DFT results

Formula, Symmetry, Case, Functional, Remark, Average electron effective mass [m₀], experiment
AgAuZnSiS4, I-4, -, DFT-PBEsol, -, 0.15, -
CsNa2Cl3, P-3m1, -, DFT (r2SCAN), -, 0.47, -
Cs3NaTe4, Immm, -, SCAN+rVV10, -, 0.28, -
LaSiO, R-3m, -, DFT (r2SCAN), -, 0.33, -
PbZnSSe, Cm, -, DFT-PBEsol, -, 0.22, -
CaGe2S3, I4/mmm, on the lattice of CaSn2S3, GLLB-SC, -, 0.24, -
Ba2Sr2Se3Te, I4/mmm, P = 4 GPa, DFT (r2SCAN), -, 0.37, -
NaLaCu2I6, R-3, -, hybrid DFT (HSE06), doubtful, 1.19, -
C6H7N3O3, P2_1/c, under biaxial strain of -0.8% in the (001) plane, DFT (r2SCAN), doubtful, 3.84, -
Ga4AlAs5, I-4, under biaxial strain of +1.5% in the (001) plane, DFT (r2SCAN), -, 0.06, -
Pb2LaNbO6, C2/m, -, mBJ, -, 1.13, -
BaNiF6, R-3m, under biaxial strain of +1.5% in the (0001) plane, hybrid DFT (HSE06), doubtful, 2.15, -
Au2Al2SeS3, C2, -, DFT-PBEsol, doubtful, 0.27, -
rock salt ZnO, -, [111] axis strained uniaxially by -0.5%, PBEsol+D3(BJ), -, 0.19, "unstrained ZnO (phase not stated): electron mass 0.24 m_e (single crystal, bare mass, above LO phonon frequency, Faraday effect)"
MgBeZn2Se4, I-42m, -, BEEF-vdW, -, 0.15, -
Ge3STe2, Cm, -, optB88-vdW, -, 0.21, -
Cs4Au2AsP, Amm2, [100] axis strained uniaxially by -2.4%, DFT (LDA), doubtful, 0.41, -
In4Al3As4P3, R3m, P = 3 GPa, DFT-PBEsol, -, 0.07, -
Y2ScAlN4, Cmmm, -, DFT (r2SCAN), -, 0.28, -
WMo3Se8, P-6m2, -, DFT (r2SCAN), -, 0.56, -
C6H6Se4, P2_1, -, r2SCAN+D3(BJ), -, 2.07, -
Ruddlesden–Popper Sr4Ti3O10, -, P = 6 GPa, DFT-PBEsol, -, 0.57, -
Hf3ZrS7Se, P3m1, -, TASK, -, 0.77, -
BaReF6, R-3, -, DFT-PBEsol, doubtful, 3.15, -
InCuTiCl6, P312, -, TASK, doubtful: the gap is so narrow that the bands may be inverted, 2.00, -
8H-ZnS, P63mc, "+2.4% biaxial strain in the (11-20) plane, other dimensions held", DFT (LDA), -, 0.15, unstrained ZnS (hexagonal (C6v)): electron mass 0.28 m_e (single crystal)
Li2HgGeS2Se2, Fmm2, under biaxial strain of -2% in the (001) plane, hybrid DFT (HSE06), -, 0.20, -
C2N2Se3, Pnma, at 1 GPa, DFT (LDA), -, 0.62, -
SnGeSe2, Pm, [010] axis strained uniaxially by +1.5%, r2SCAN+rVV10, doubtful, 0.24, -
BeCuGaSe3, Cc, under biaxial strain of +0.5% in the (001) plane, DFT (r2SCAN), -, 0.16, -
KTlI2, R-3m, P = 4 GPa, GLLB-SC, -, 0.41, -
Al4SnSb2Se, I-42m, on the lattice of Ga4SnSb2Se, hybrid DFT (HSE06), -, 0.19, -